Simulation summary

GGA-PBEsol gives trigonal GaIn₂Te₃ in P3̄m1, no. 164 a lowest optical-branch frequency at the BZ center (negative for an imaginary mode) of 60.97 1/cm, a basal-plane ρe-ph at 300 K of 22.66 micro-ohm cm, a c-axis ρe-ph at 300 K of 22.52 micro-ohm cm, an electron-phonon mass enhancement parameter λ of 0.623 and an electron mean free path at 300 K of 6.192 nm.